Simulation summary

formula & system & method & remark & result \\
\hline
amorphous SiO2 with 4.1 OH per nm² & band of the Si-O stretch of OH bonded to Si (mixed with the motion of the slab's own bonds; the lower in wavenumber of 2 such; 4 modes per cell) at the reacting site before the step O-H* + O-Ru(C5H5)* → (O)2Ru* + CpH (earlier: RuCp2 binds at O-H and loses Cp as CpH), 1.5 nm² cell & DFT-PBEsol & not checked against measurements; one small patch, and a learned potential made the glass; rough, from few k-points & IIR per cell (in-plane, x + y) 1500 km/mol \\
β-Si3N4(0001) with 6.0 NH2 and 6.0 NH per nm² & band of the symmetric C-H stretch of CH2 bonded to C and Si (mixed with the symmetric C-H stretch of CH3 bonded to O; one mode per cell) at the reacting site after the step N-H* + Si(nPr)(OMe)3 → N-Si(nPr)(OMe)2* + MeOH, 1.5 nm² cell & r²SCAN+rVV10 & not checked against measurements; the product may have lower forms & absolute IR intensity A per cell (E-field perpendicular to the surface) 3.2 km/mol \\